DFT results

BaAg2Se2 in I41/amd was studied in r²SCAN, where its net magnetization equals 0.00 μ_B/atom.
Within r2SCAN+rVV10, Cu3P in I-4 is found to have a net magnetization of 0.00 μ_B/atom.
Within r²SCAN, cubic LiRh2Al in Fm-3m, No. 225 is found to have a net magnetization of 0.00 μ_B/atom.
CuGe2O5 in P1 was studied in r²SCAN, where its net magnetization equals 0.00 μ_B/atom.
triclinic CrSnSeO4 in P1, No. 1 was studied in r2SCAN+U+rVV10, where its net magnetization equals 0.08 μ_B/atom.
monoclinic LaTi7O12 in Cc, No. 9 was studied in r2SCAN+U, where its net magnetization equals 0.00 μ_B/atom.
Within r²SCAN, orthorhombic Sr2Sc2O5 in Cmcm, No. 63 is found to have a net magnetization of 0.00 μ_B/atom.
monoclinic Cs4Li2Cu5GaF24 in P2/m, No. 10 was studied in r2SCAN+U (remark: the magnetic order is undecided), where its net magnetization equals 0.06 μ_B/atom.
tetragonal V3O4 in I41md, No. 109 was studied in r2SCAN+U, where its net magnetization equals 0.00 μ_B/atom.
Within r²SCAN, monoclinic Zn2Ti3O8 in P21/c, No. 14 is found to have a net magnetization of 0.00 μ_B/atom.
Within r2SCAN+rVV10, BaGa4C5 in P-1 is found to have a net magnetization of 0.00 μ_B/atom.
tetragonal SrLaCuN2 in P4/nmm, No. 129 was studied in r²SCAN, where its net magnetization equals 0.00 μ_B/atom.
cubic Sr16Ti9Tc7O48 in Fm-3m, No. 225 was studied in r2SCAN+U, where its net magnetization equals 0.04 μ_B/atom.
Within r²SCAN, Na3TbHfO5 in C2/m (remark: 4f moments left out) is found to have a net magnetization of 0.00 μ_B/atom.
rhombohedral CaY2HfSe6 in R3, No. 146 was studied in r²SCAN, where its net magnetization equals 0.00 μ_B/atom.
Within r²SCAN, monoclinic Sc2TiO5 in Cm, No. 8 is found to have a net magnetization of 0.00 μ_B/atom.